First-principles data

Task: estimate the r2SCAN+rVV10 result for FeTi2S2Se2 (space group C2/m) (remark: doubtful: it includes the strain energy of another functional's geometry).
Answer: energy of formation -1.2 eV per atom

Q: What does PW91 give for In₂GaAlO₆ (space group No. 146) (remark: doubtful: it includes the strain energy of another functional's geometry)?
A: The energy of formation is -2.0 eV per atom.

Task: estimate the PBEsol result for Nb₃Mn₃Al₂ (space group No. 160) (remark: doubtful: it includes the strain energy of another functional's geometry).
Answer: energy of formation -0.1 eV per atom

Task: estimate the MACE-MPA-0 (machine-learned potential) result for Pd₂RuPtGe₄ (space group No. 6).
Answer: energy of formation -0.4 eV per atom

Task: estimate the rVV10 result for FeC₂N₂S₂ (space group No. 2).
Answer: energy of formation 0.1 eV per atom

Task: estimate the LDA result for Al5InN6 (space group C2/m) (remark: doubtful: it includes the strain energy of another functional's geometry).
Answer: energy of formation -1.3 eV per atom

Q: What does PET-OMat-S (machine-learned potential) give for CoNi₇SiGe₇ (space group No. 8)?
A: The energy of formation is -0.3 eV per atom.

Task: estimate the PBE result for CrVO4-type PVO₄ (remark: not the ground state).
Answer: energy of formation -2.2 eV per atom

Task: estimate the PBEsol result for HfZrTiN₃ (space group No. 164) (P3̄m1 site ordering, fraction of unlike pairs = 0%).
Answer: energy of formation -1.9 eV per atom

Task: estimate the PET-MAD-S 1.6 (machine-learned potential) result for Hf₂Nb₂CN₃ (space group No. 166).
Answer: energy of formation -1.4 eV per atom

Task: estimate the PBE+U result for KLiMnO₃ (space group No. 63).
Answer: energy of formation -1.9 eV per atom

Task: estimate the PBE result for Ni5Ga3Pb2 (space group Cmcm).
Answer: energy of formation -0.1 eV per atom

Q: What does SevenNet-l3i5 (machine-learned potential) give for GaB₅N₄P₂ (space group No. 38) (remark: doubtful: it includes the strain energy of another functional's geometry)?
A: The energy of formation is -0.3 eV per atom.

Q: What does WC give for TaWCo₄ (space group No. 187) (remark: doubtful: it includes the strain energy of another functional's geometry)?
A: The energy of formation is -0.1 eV per atom.

Task: estimate the PBEsol result for Pt₄B₃ (space group No. 15).
Answer: energy of formation -0.1 eV per atom

Task: estimate the PET-OMat-S (machine-learned potential) result for Ca2MgPdCu (space group Imm2).
Answer: energy of formation -0.4 eV per atom

Task: estimate the SevenNet-0 (machine-learned potential) result for WNbS₃Se (space group No. 156) (remark: doubtful: it includes the strain energy of another functional's geometry).
Answer: energy of formation -0.8 eV per atom

Q: What does MACE-MPA-0 (machine-learned potential) give for HgZnC2O6 (space group R-3)?
A: The energy of formation is -1.3 eV per atom.

Q: What does SevenNet-0 (machine-learned potential) give for RuCo2PtAl4 (space group Cmmm)?
A: The energy of formation is -0.8 eV per atom.

Q: What does LAK give for TiMo (space group No. 12) (remark: doubtful: it includes the strain energy of another functional's geometry)?
A: The energy of formation is 0.1 eV per atom.

Q: What does LAK give for Li₄YTaO₆ (space group No. 5) (remark: doubtful: it includes the strain energy of another functional's geometry)?
A: The energy of formation is -2.9 eV per atom.

Q: What does LDA give for InAuB₂C₂ (space group No. 164) (remark: doubtful: it includes the strain energy of another functional's geometry)?
A: The energy of formation is 0.5 eV per atom.

Task: estimate the LDA result for AlGaN₂ (space group No. 156) (remark: doubtful: it includes the strain energy of another functional's geometry).
Answer: energy of formation -1.2 eV per atom

Q: What does SevenNet-0 (machine-learned potential) give for Pb₂HfZrO₆ (space group No. 123)?
A: The energy of formation is -2.5 eV per atom.